Crystal  Space group  Functional  Mean electron effective mass [electron masses]
triclinic TiMgO₃  P1̄  DFT (r2SCAN)  3.80
orthorhombic PtNaRbP₂  Cmcm  DFT (r2SCAN)  0.21
trigonal CrNiRbCl₆  P312  r2SCAN+U+rVV10  17.00
Cs2PrSmSe4  P2/m  r2SCAN+rVV10  0.50
monoclinic Ga₃RbS₅  P2₁/c  r2SCAN+rVV10  0.46
orthorhombic GaLi₃SiO₅  Pna2₁  DFT (r2SCAN)  0.59
monoclinic Cd₂PbBr₆  C2/m  r2SCAN+rVV10  0.54
cubic WZrCu₆S₈  F4̄3m  DFT (r2SCAN)  2.60
triclinic HgGeS₃  P1̄  r2SCAN+rVV10  0.81
orthorhombic InMgYTe₃  Cmcm  r2SCAN+rVV10  0.61
triclinic C₁₂H₂₄Cl₂CuMn₂N₄O₈  P1̄  r2SCAN+rVV10  28.00
orthorhombic BeZn₃O₄  Pmn2₁  DFT (r2SCAN)  0.31
Cd2PCl  I-42d  r2SCAN+rVV10  0.18
orthorhombic Ba₃BP₃O₁₂  Ibca  DFT (r2SCAN)  0.53
trigonal SnHgS  P3m1  r2SCAN+rVV10  0.27
monoclinic V₄O₃F₉  C2  r2SCAN+U  25.00